Calculated properties

With HISS, we obtain for interstitial H in zinc-blende GaP [F-43m] (net spin 1 μB at charge 0 and 0 μB at charge -1, in a metastable form at charge 0) (remark: one charge is never the lowest (negative U); such values missed their lab check) a classical (Franck-Condon) emission energy for radiative electron capture at charge 0 of 1.09 eV, a vertical absorption energy for exciting an electron from the defect at charge -1 to the conduction band of 2.25 eV, a classical (Franck-Condon) emission energy for radiative hole capture at charge -1 of 0.30 eV and a vertical optical ionization energy, hole to the valence band, initial charge state 0 of 1.45 eV. With LDA, we obtain for the 8-formula-unit SrTiO3 perovskite supercell with 2 Nd substituted for Sr and 2 Al for Ti (one quasi-random cell, stress-free, space group Amm2, pseudocubic axes a ≤ b ≤ c) (remark: not checked against measurements; functionals disagree on whether it's polar; the cell is polar, so this may be a frozen ferroelectric's response; omits the quantum motion that keeps real SrTiO3 non-polar; includes local shifts around the defects) an ionic polarisation (point-charge model, formal valences) of 2.3 μC/cm2. With r²SCAN, we obtain for W_ad on the Si-terminated (101) surface of WSi2 (C11b) (ideal cut, lowest-energy termination) (remark: this method missed its lab check on pure metals' adatoms; a lower path may exist; uses lower magnetic states in which it wasn't relaxed; this ideal face wouldn't be stable in equilibrium) a migration barrier perpendicular to [010] of 1.96 eV. Calculations on Ti on Zn's site in zinc-blende ZnS [F-43m] (net spin 0 μB at charge +2 and 1 μB at charge +1) with DD-r²SCAN (remark: such barriers missed their lab check, and real ones can be far lower) yield an E_b,p (classical, CC diagram, q = +1 before capture) of 0.05 eV and a Marcus barrier for hole capture in charge state +1 of 0.04 eV. With HSE06 + one-dimensional multiphonon theory, we obtain for the Mg_Si-V_Si associate in 4H-silicon carbide [P6_3mc] (on the quasi-cubic site of Si and the quasi-cubic site of Si, net spin 1 μB at charge -1 and 2 μB at charge -2, in a metastable form at charge -2) (remark: the same atoms are lower as another defect; may be a broken-symmetry spin state; the spin is unsure; the pair isn't bound at some charges; other routes probably dominate; such values missed their lab check badly, and real capture can be far faster) a direct NMP electron capture cross section, 300 K, charge state -1 of 3e-23 cm², a direct NMP electron capture cross section, 150 K, charge state -1 of 5.2e-24 cm², a direct NMP electron capture cross section, 450 K, charge state -1 of 1.1e-22 cm², a direct multiphonon electron capture coefficient at 300 K for the defect in charge state -1 of 5.9e-16 cm³/s and an activation energy of the electron capture cross-section near 300 K, charge state -1 of 0.07 eV. With rev-vdW-DF2, we obtain for an ordered monolayer of the sulfonic acid C6H6O3S (R-SO3H → RSO3* + H*, R = phenyl, H* on a surface anion) on bare tetragonal SrTiO3(001), SrO-ended (2.2 molecules per nm², 2 per cell) an average number of bonds to the surface of 3.5 per molecule and a mean bond length between adsorbate O and surface Sr of 2.78 angstrom. With r²SCAN, we obtain for an O atom (bonded to 3 In and 1 Ga; 2.87 Å from the defect) at an O vacancy (charge +2; the missing O was bonded to 3 In and 1 Ga; nearest metals Ga at 2.3 Å, In at 2.6 Å, In at 2.6 Å, In at 2.6 Å and Zn at 2.7 Å) in In-Ga-Zn oxide (amorphous, 4:1:1 metal atomic ratio) (remark: not checked against measurements; a learned potential made the glass; without the cell's charged background, about 0.2 eV higher per unit of positive charge; with the core hole its sign may differ) a ΔE_B(O 1s, initial state) with respect to the pristine-film O average of 0.35 eV and a change in the atom's initial-state O 1s binding energy on introducing the defect of 0.14 eV. With r²SCAN+rVV10//rev-vdW-DF2, we obtain for the reaction AlH3(N(CH3)3)* → AlH3* + N(CH3)3* on Al/Ni-terminated NiAl(110) precovered with 3.2 PF3 per nm² (0.94 nm² cell) (remark: the same calculation in rev-vdW-DF2 missed its lab check on clean surfaces' barriers; no saddle was found on the path; the clean surface's value is doubtful) a coverage-induced shift of the proposed path's energy maximum (vs. clean surface, gas-phase reference) of 0.07 eV.